MVS gives SrZnAl2O5 (C2) a CBM effective mass of 0.40 mₑ.
DFT (PBEsol) gives rhombohedral Sc2ZnSnO6 (No. 146) a CBM effective mass of 0.44 mₑ.
DFT (PBEsol) predicts that monoclinic ordered CaCd0.5Zn0.5SeS (No. 5) has a CBM effective mass of 0.21 mₑ.
DFT (r2SCAN) predicts that tetragonal ordered Sr0.75Ca0.25H2 (No. 139) has a CBM effective mass of 0.52 mₑ.
DFT (r2SCAN) gives KNa2As (Fm-3m) a CBM effective mass of 0.13 mₑ.
r2SCAN-L predicts that monoclinic ordered CuIn0.5Al0.5O2 (No. 12) has a CBM effective mass of 0.54 mₑ.
DFT (r2SCAN) gives CsNaK2I4 (P2/m) a CBM effective mass of 0.35 mₑ.
AM05 gives LaYCu2O4 (P-3m1) a CBM effective mass of 0.87 mₑ.
MGGAC predicts that Li2BaTiO4 (I-42m) (remark: doubtful) has a CBM effective mass of 2.27 mₑ.
MS1 predicts that Bi3SbTe4I4 (P3m1) has a CBM effective mass of 0.44 mₑ.
r2SCAN+rVV10 gives rhombohedral FrRuF6 (No. 166) (remark: doubtful) a CBM effective mass of 4.90 mₑ.
DFT (LDA) gives Al3Ga2NPAs3 (Cm) a CBM effective mass of 0.10 mₑ.